Computed values

optB88-vdW on rev-vdW-DF2 geometries run on hydroxylated (0001) surface of α-quartz SiO2 (geminal silanols, 9.7 OH/nm²), ordered monolayer of the silanetriol C10H7F17O3Si (O-H* + R-Si(OH)3 → O-Si(OH)2R* + H2O, R = 1H,1H,2H,2H-perfluorodecyl), surface density 2.44 molecules per nm², 1 in each cell (remark: not checked against measurements; the silanes aren't cross-linked) finished: reaction energy per molecule relative to the uncoated surface and gas-phase molecules (negative = favorable) = -1.61 eV
r²SCAN+rVV10 on rev-vdW-DF2 geometries run on pristine (100) facet of Cu, ordered monolayer of the sulfonic acid C18H38O3S (R-SO3H → RSO3* + ½ H2, R = octadecyl), surface density 4.51 molecules per nm², 2 in each cell (remark: not checked against measurements) finished: reaction energy per molecule relative to the uncoated surface and gas-phase molecules (negative = favorable) = -3.17 eV, work function Φ of the uncoated substrate = 4.65 eV
rev-vdW-DF2 run on bare (100) surface of TiN, ordered monolayer of the phosphonic acid C4H11O3P (R-PO(OH)2 → RPO3* + H2, R = butyl), surface density 4.48 molecules per nm², 2 in each cell (remark: not checked against measurements) finished: reaction energy per molecule relative to the uncoated surface and gas-phase molecules (negative = favorable) = -2.83 eV, reaction energy per unit area relative to the uncoated surface and gas-phase molecules (negative = favorable) = -12.7 eV/nm², work function Φ of the uncoated substrate = 3.19 eV
r²SCAN+rVV10 on rev-vdW-DF2 geometries run on bare monoclinic HfO2(001), ordered monolayer of the amine C12H27N (R-NH2 → RNH2*, R = dodecyl), 3.79 molecules per nm², 1 per cell (remark: not checked against measurements) finished: reaction energy per molecule relative to the uncoated surface and gas-phase molecules (negative = favorable) = -2.68 eV
BEEF-vdW on rev-vdW-DF2 geometries run on bare α-Al2O3(0001) slab, ordered monolayer of the phosphonic acid C8H19O3P (R-PO(OH)2 → RPO3H* + H*, R = octyl, H* on a surface anion), surface density 3.41 molecules per nm², 2 in each cell (remark: not checked against measurements; protons moved, so the layer isn't quite the equation's product; includes a rearrangement of the surface) finished: reaction energy per molecule relative to the uncoated surface and gas-phase molecules (negative = favorable) = -3.85 eV
rev-vdW-DF2 run on bare Cu2O(111), ordered monolayer of the phosphonic acid C18H39O3P (R-PO(OH)2 → RPO3H* + H*, R = octadecyl, H* on a surface anion), 4.84 molecules per nm², 3 per cell (remark: not checked against measurements; a non-stoichiometric surface may be more stable; not every molecule is bonded to the surface; protons moved, so the layer isn't quite the equation's product; includes a rearrangement of the surface) finished: reaction energy per molecule relative to the uncoated surface and gas-phase molecules (negative = favorable) = -3.38 eV, reaction energy per unit area relative to the uncoated surface and gas-phase molecules (negative = favorable) = -16.3 eV/nm²
r²SCAN+rVV10 on rev-vdW-DF2 geometries run on WO3(001) (monoclinic, clean surface), ordered monolayer of the carboxylic acid C9H18O2 (R-COOH → RCOO* + H*, R = octyl, H* on a surface anion), surface density 3.69 molecules per nm², 2 in each cell (remark: not checked against measurements; protons moved, so the layer isn't quite the equation's product) finished: reaction energy per molecule relative to the uncoated surface and gas-phase molecules (negative = favorable) = -1.97 eV
optB88-vdW on rev-vdW-DF2 geometries run on pristine (110) facet of W, ordered monolayer of the carboxylic acid C7H6O2 (R-COOH → RCOO* + ½ H2, R = phenyl), surface density 3.54 molecules per nm², 1 in each cell (remark: not checked against measurements; a carboxylate has bent over, and binds through its carbon too) finished: reaction energy per molecule relative to the uncoated surface and gas-phase molecules (negative = favorable) = -2.69 eV
rev-vdW-DF2 run on pristine (0001) facet of Ru, ordered monolayer of the phosphonic acid C4H11O3P (R-PO(OH)2 → RPO3H* + ½ H2, R = butyl), surface density 3.97 molecules per nm², 1 in each cell (remark: not checked against measurements) finished: reaction energy per molecule relative to the uncoated surface and gas-phase molecules (negative = favorable) = -2.30 eV, reaction energy per unit area relative to the uncoated surface and gas-phase molecules (negative = favorable) = -9.1 eV/nm², work function Φ of the uncoated substrate = 5.35 eV
r²SCAN+rVV10 on rev-vdW-DF2 geometries run on bare rutile TiO2(110), ordered monolayer of the thiol C4H10S (R-SH → RS* + H*, R = butyl, H* on a surface anion), 5.23 molecules per nm², 2 per cell (remark: not checked against measurements; sensitive to the slab's thickness; not every molecule is bonded to the surface; protons moved, so the layer isn't quite the equation's product) finished: reaction energy per molecule relative to the uncoated surface and gas-phase molecules (negative = favorable) = -0.92 eV
optB88-vdW on rev-vdW-DF2 geometries run on pristine (0001) facet of Co, ordered monolayer of the amine C12H27N (R-NH2 → RNH2*, R = dodecyl), surface density 3.81 molecules per nm², 1 in each cell (remark: not checked against measurements) finished: reaction energy per molecule relative to the uncoated surface and gas-phase molecules (negative = favorable) = -2.14 eV
optB88-vdW on rev-vdW-DF2 geometries run on pristine (110) facet of Mo, ordered monolayer of the thiol C12H10S (R-SH → RS* + ½ H2, R = biphenyl-4-yl), surface density 4.09 molecules per nm², 2 in each cell (remark: not checked against measurements) finished: reaction energy per molecule relative to the uncoated surface and gas-phase molecules (negative = favorable) = -3.29 eV
optB88-vdW on rev-vdW-DF2 geometries run on ZrO2(-111) (monoclinic, clean surface), ordered monolayer of the phosphonic acid C10H6F17O3P (R-PO(OH)2 → RPO3H* + H*, R = 1H,1H,2H,2H-perfluorodecyl, H* on a surface anion), surface density 3.38 molecules per nm², 3 in each cell (remark: not checked against measurements; protons moved, so the layer isn't quite the equation's product) finished: reaction energy per molecule relative to the uncoated surface and gas-phase molecules (negative = favorable) = -4.17 eV
r²SCAN+rVV10 on rev-vdW-DF2 geometries run on Si(100)-(2×1), with one H on each dimer atom, ordered monolayer of the alkene C6H12 (Si-H* + R-CH=CH2 → Si-CH2CH2R*, R = butyl), 3.38 molecules per nm², 2 per cell (remark: not checked against measurements) finished: reaction energy per molecule relative to the uncoated surface and gas-phase molecules (negative = favorable) = -1.79 eV
rev-vdW-DF2 run on pristine (111) facet of Pt, ordered monolayer of the thiol C18H38S (R-SH → RS* + ½ H2, R = octadecyl), surface density 5 molecules per nm², 1 in each cell (remark: not checked against measurements) finished: reaction energy per molecule relative to the uncoated surface and gas-phase molecules (negative = favorable) = -2.81 eV, reaction energy per unit area relative to the uncoated surface and gas-phase molecules (negative = favorable) = -14.0 eV/nm², work function Φ of the uncoated substrate = 5.99 eV